DFT results

## amorphous SiO2 with a methylated surface, used as a model of SiOCH, having 2.8 Si-CH3 and 1.4 OH per square nanometer, reaction O-[C4H12NSi]* + MoCl5 → O-MoCl4* + [C4H12NSi]Cl at a full inhibitor layer of bis(dimethylamino)dimethylsilane (bound by SiMe2(NMe2)2 + H* → SiC4H12N* + C2H7N; 0.7 per nm²), simulation cell cross-section 1.45 nm²
r2SCAN+rVV10 results
remark: not checked against measurements; one patch of a glass that a learned potential made; the adsorbed precursor is ionized, so this holds only at about one per cell; the slab may have a lower form
energy barrier with respect to the adsorbed state: 2.87 eV

## Si(100)-(2×1), with one H on each dimer atom, reaction Ru(C6H6)(chd) → RuC12H14(H)* (in which its Ru-C bond parts, with what it took from the surface in brackets; Ru(C6H6)(chd) = (benzene)(1,3-cyclohexadiene)ruthenium), 1.18 nm² cell
optB88-vdW//r2SCAN+rVV10 results
remark: r2SCAN+rVV10 missed its lab check on barriers; a lower path may exist
energy barrier with respect to the adsorbed state: 1.27 eV
transition-state level, with the zero of energy at the separated reactants: 0.53 eV